The band of the umbrella of CH3 bonded to Si (3 modes per cell) at the reacting site before the step O-SiMe3* + GaMe3 → O-GaMe2* + SiMe4 (earlier: SiMe3(NMe2) binds at O-H and loses NMe2 as HNMe2) on (101)-oriented alpha-cristobalite SiO2 with 4.9 Q3 Si-OH surface sites per nm² (slab model with a cell area of 1.6 nm²) was studied in r²SCAN+rVV10 (remark: such values missed their lab check in r2SCAN+rVV10), where its ν̃_harm of the band's lowest-wavenumber component equals 1268 1/cm and its max. harmonic freq. in the band equals 1279 1/cm.